{"formula": "Rh-Ir-Cu compound Rh2IrCu", "sg": "No. 123", "xc": "DFT (r2SCAN)", "imaginary dielectric function ε2 (interband only) at 3 eV": 15, "imaginary dielectric function ε2 (interband only) at 5 eV": 5.4}
{"formula": "Mg-Pt compound Mg8Pt", "sg": "No. 139", "xc": "DFT (r2SCAN)", "imaginary dielectric function ε2 (interband only) at 0.5 eV": 117, "imaginary dielectric function ε2 (interband only) at 0.75 eV": 67, "imaginary dielectric function ε2 (interband only) at 1 eV": 49, "imaginary dielectric function ε2 (interband only) at 1.25 eV": 33, "imaginary dielectric function ε2 (interband only) at 1.5 eV": 33, "imaginary dielectric function ε2 (interband only) at 2 eV": 20}
{"formula": "Mo-Ni-Pt compound MoNi2Pt2", "sg": "No. 12", "xc": "DFT (r2SCAN)", "imaginary dielectric function ε2 (interband only) at 0.5 eV": 77, "imaginary dielectric function ε2 (interband only) at 0.75 eV": 60, "imaginary dielectric function ε2 (interband only) at 1 eV": 57, "imaginary dielectric function ε2 (interband only) at 1.25 eV": 57, "imaginary dielectric function ε2 (interband only) at 1.5 eV": 57, "imaginary dielectric function ε2 (interband only) at 2 eV": 47}
{"formula": "Sr-Cu-Ga-Al compound Sr2Cu4Ga3Al", "sg": "No. 115", "xc": "DFT (r2SCAN)", "imaginary dielectric function ε2 (interband only) at 3 eV": 5.4, "imaginary dielectric function ε2 (interband only) at 5 eV": 5.6}
{"formula": "platinum rhodium selenide PtRh3Se8", "sg": "No. 12", "xc": "r2SCAN+rVV10", "imaginary dielectric function ε2 (interband only) at 3 eV": 15, "imaginary dielectric function ε2 (interband only) at 5 eV": 7.1}
{"formula": "SrZn4Sn3", "sg": "P4/mmm", "xc": "DFT (r2SCAN)", "imaginary dielectric function ε2 (interband only) at 3 eV": 21, "imaginary dielectric function ε2 (interband only) at 5 eV": 4.2}
{"formula": "In2 Sb1 Sn1 Te4", "sg": "No. 10", "xc": "r2SCAN+rVV10", "imaginary dielectric function ε2 (interband only) at 0.5 eV": 33, "imaginary dielectric function ε2 (interband only) at 0.75 eV": 29, "imaginary dielectric function ε2 (interband only) at 1 eV": 44, "imaginary dielectric function ε2 (interband only) at 1.25 eV": 57, "imaginary dielectric function ε2 (interband only) at 1.5 eV": 45, "imaginary dielectric function ε2 (interband only) at 2 eV": 38}
{"formula": "Ni-Rh-Pt compound Ni4Rh4Pt", "sg": "No. 139", "xc": "DFT (r2SCAN)", "imaginary dielectric function ε2 (interband only) at 3 eV": 14, "imaginary dielectric function ε2 (interband only) at 5 eV": 5.3}
{"formula": "La-Ru-Zn compound La6RuZn5", "sg": "No. 71", "xc": "DFT (r2SCAN)", "imaginary dielectric function ε2 (interband only) at 0.5 eV": 89, "imaginary dielectric function ε2 (interband only) at 0.75 eV": 45, "imaginary dielectric function ε2 (interband only) at 1 eV": 34, "imaginary dielectric function ε2 (interband only) at 1.25 eV": 28, "imaginary dielectric function ε2 (interband only) at 1.5 eV": 23, "imaginary dielectric function ε2 (interband only) at 2 eV": 23}
{"formula": "Sr-Ni-Pd-In compound SrNiPdIn5", "sg": "No. 44", "xc": "DFT (r2SCAN)", "imaginary dielectric function ε2 (interband only) at 3 eV": 13, "imaginary dielectric function ε2 (interband only) at 5 eV": 5.5}
{"formula": "rubidium sodium cadmium fluoride Rb2NaCdF6", "sg": "No. 225", "xc": "DFT (r2SCAN)", "imaginary dielectric function ε2 (interband only) at 0.5 eV": 0.80, "imaginary dielectric function ε2 (interband only) at 0.75 eV": 0.00, "imaginary dielectric function ε2 (interband only) at 1 eV": 1.0, "imaginary dielectric function ε2 (interband only) at 1.25 eV": 4.5, "imaginary dielectric function ε2 (interband only) at 1.5 eV": 0.56, "imaginary dielectric function ε2 (interband only) at 2 eV": 0.32}
{"formula": "Ti5Os2", "sg": "R-3m", "xc": "DFT (r2SCAN)", "imaginary dielectric function ε2 (interband only) at 0.5 eV": 39, "imaginary dielectric function ε2 (interband only) at 0.75 eV": 35, "imaginary dielectric function ε2 (interband only) at 1 eV": 23, "imaginary dielectric function ε2 (interband only) at 1.25 eV": 19, "imaginary dielectric function ε2 (interband only) at 1.5 eV": 22, "imaginary dielectric function ε2 (interband only) at 2 eV": 23}
{"formula": "Sr-Ag-In compound SrAgIn2", "sg": "No. 63", "xc": "DFT (r2SCAN)", "imaginary dielectric function ε2 (interband only) at 3 eV": 12, "imaginary dielectric function ε2 (interband only) at 5 eV": 3.2}
{"formula": "Zr2CrPt", "sg": "P4/mmm", "xc": "DFT (r2SCAN)", "imaginary dielectric function ε2 (interband only) at 3 eV": 16, "imaginary dielectric function ε2 (interband only) at 5 eV": 11}
{"formula": "yttrium nickel phosphide Y3Ni4P4", "sg": "No. 71", "xc": "DFT (r2SCAN)", "imaginary dielectric function ε2 (interband only) at 3 eV": 9.6, "imaginary dielectric function ε2 (interband only) at 5 eV": 8.1}
{"formula": "Pt-Zn-Ga compound Pt4Zn4Ga3", "sg": "No. 71", "xc": "DFT (r2SCAN)", "imaginary dielectric function ε2 (interband only) at 0.5 eV": 76, "imaginary dielectric function ε2 (interband only) at 0.75 eV": 44, "imaginary dielectric function ε2 (interband only) at 1 eV": 33, "imaginary dielectric function ε2 (interband only) at 1.25 eV": 22, "imaginary dielectric function ε2 (interband only) at 1.5 eV": 17, "imaginary dielectric function ε2 (interband only) at 2 eV": 11}
{"formula": "SrAu2Al", "sg": "Pnma", "xc": "DFT (r2SCAN)", "imaginary dielectric function ε2 (interband only) at 3 eV": 6.0, "imaginary dielectric function ε2 (interband only) at 5 eV": 4.4}
{"formula": "bismuth tin telluride BiSn4Te7", "sg": "No. 164", "xc": "r2SCAN+rVV10", "imaginary dielectric function ε2 (interband only) at 3 eV": 23, "imaginary dielectric function ε2 (interband only) at 5 eV": 4.3}
{"formula": "Mg4Bi", "sg": "I4/m", "xc": "DFT (r2SCAN)", "imaginary dielectric function ε2 (interband only) at 3 eV": 9.0, "imaginary dielectric function ε2 (interband only) at 5 eV": 2.0}
{"formula": "titanium tantalum zinc carbide Ti2TaZnC", "sg": "No. 123", "xc": "DFT (r2SCAN)", "imaginary dielectric function ε2 (interband only) at 3 eV": 15, "imaginary dielectric function ε2 (interband only) at 5 eV": 8.7}
{"formula": "Y-Pt-Zn compound Y2PtZn5", "sg": "No. 63", "xc": "DFT (r2SCAN)", "imaginary dielectric function ε2 (interband only) at 3 eV": 7.3, "imaginary dielectric function ε2 (interband only) at 5 eV": 6.9}
{"formula": "Ti-Rh-Zn-In compound TiRh4Zn2In", "sg": "No. 123", "xc": "DFT (r2SCAN)", "imaginary dielectric function ε2 (interband only) at 0.5 eV": 32, "imaginary dielectric function ε2 (interband only) at 0.75 eV": 30, "imaginary dielectric function ε2 (interband only) at 1 eV": 29, "imaginary dielectric function ε2 (interband only) at 1.25 eV": 25, "imaginary dielectric function ε2 (interband only) at 1.5 eV": 21, "imaginary dielectric function ε2 (interband only) at 2 eV": 25}
{"formula": "barium aluminum germanide BaAl3Ge", "sg": "No. 107", "xc": "DFT (r2SCAN)", "imaginary dielectric function ε2 (interband only) at 3 eV": 18, "imaginary dielectric function ε2 (interband only) at 5 eV": 4.9}
{"formula": "MgZn3Al12", "sg": "P4/mmm", "xc": "DFT (r2SCAN)", "imaginary dielectric function ε2 (interband only) at 3 eV": 7.5, "imaginary dielectric function ε2 (interband only) at 5 eV": 1.4}
{"formula": "Ni-In compound NiIn2", "sg": "No. 225", "xc": "DFT (r2SCAN)", "imaginary dielectric function ε2 (interband only) at 3 eV": 12, "imaginary dielectric function ε2 (interband only) at 5 eV": 5.9}
{"formula": "C2 In1 N1 Nb4", "sg": "No. 187", "xc": "DFT (r2SCAN)", "imaginary dielectric function ε2 (interband only) at 0.5 eV": 52, "imaginary dielectric function ε2 (interband only) at 0.75 eV": 46, "imaginary dielectric function ε2 (interband only) at 1 eV": 22, "imaginary dielectric function ε2 (interband only) at 1.25 eV": 20, "imaginary dielectric function ε2 (interband only) at 1.5 eV": 20, "imaginary dielectric function ε2 (interband only) at 2 eV": 21}
{"formula": "Nb-Cr-Ga compound Nb6CrGa", "sg": "No. 200", "xc": "DFT (r2SCAN)", "imaginary dielectric function ε2 (interband only) at 0.5 eV": 118, "imaginary dielectric function ε2 (interband only) at 0.75 eV": 74, "imaginary dielectric function ε2 (interband only) at 1 eV": 63, "imaginary dielectric function ε2 (interband only) at 1.25 eV": 63, "imaginary dielectric function ε2 (interband only) at 1.5 eV": 52, "imaginary dielectric function ε2 (interband only) at 2 eV": 27}
{"formula": "La-Mg-Ru compound La2MgRu2", "sg": "No. 15", "xc": "DFT (r2SCAN)", "imaginary dielectric function ε2 (interband only) at 3 eV": 17, "imaginary dielectric function ε2 (interband only) at 5 eV": 7.8}
{"formula": "Zr-Mn-Pd compound Zr2MnPd", "sg": "No. 123", "xc": "DFT (r2SCAN)", "imaginary dielectric function ε2 (interband only) at 0.5 eV": 53, "imaginary dielectric function ε2 (interband only) at 0.75 eV": 35, "imaginary dielectric function ε2 (interband only) at 1 eV": 32, "imaginary dielectric function ε2 (interband only) at 1.25 eV": 26, "imaginary dielectric function ε2 (interband only) at 1.5 eV": 27, "imaginary dielectric function ε2 (interband only) at 2 eV": 19}
{"formula": "Hf-Nb-Al compound HfNbAl", "sg": "No. 74", "xc": "DFT (r2SCAN)", "imaginary dielectric function ε2 (interband only) at 3 eV": 14, "imaginary dielectric function ε2 (interband only) at 5 eV": 7.1}
{"formula": "Y-Pd-Cu compound YPdCu4", "sg": "No. 216", "xc": "DFT (r2SCAN)", "imaginary dielectric function ε2 (interband only) at 0.5 eV": 85, "imaginary dielectric function ε2 (interband only) at 0.75 eV": 50, "imaginary dielectric function ε2 (interband only) at 1 eV": 48, "imaginary dielectric function ε2 (interband only) at 1.25 eV": 20, "imaginary dielectric function ε2 (interband only) at 1.5 eV": 13, "imaginary dielectric function ε2 (interband only) at 2 eV": 15}
{"formula": "B1 Bi3 Ti5", "sg": "No. 193", "xc": "DFT (r2SCAN)", "imaginary dielectric function ε2 (interband only) at 0.5 eV": 75, "imaginary dielectric function ε2 (interband only) at 0.75 eV": 42, "imaginary dielectric function ε2 (interband only) at 1 eV": 31, "imaginary dielectric function ε2 (interband only) at 1.25 eV": 29, "imaginary dielectric function ε2 (interband only) at 1.5 eV": 25, "imaginary dielectric function ε2 (interband only) at 2 eV": 21}